DFT results

bare Ru(0001) versus amorphous Al2O3 with 7.2 OH per nm², initial uptake of bis(ethylcyclopentadienyl)ruthenium after the inhibitor acetic acid (100 Pa; a layer with a one-molecule gap in each cell wherever it stays), precursor at 10 Pa | transition-state theory on rev-vdW-DF2//r2SCAN+rVV10 (no better than guessing on published processes) (remark: this method missed its lab check on sticking probabilities; first steps on ideal surfaces, not a film's selectivity; one patch of a glass that a learned potential made; the slab has a lower form; this approach missed its lab check on selectivity; uptake on Al2O3 is rough; uptake on Ru(0001) is rough) | log10 of the Ru(0001)/Al2O3 uptake rate ratio at 150 °C 17.9 | log10 of the Ru(0001)/Al2O3 uptake rate ratio at 250 °C 14.7 | log10 of the Ru(0001)/Al2O3 uptake rate ratio at 350 °C 12.5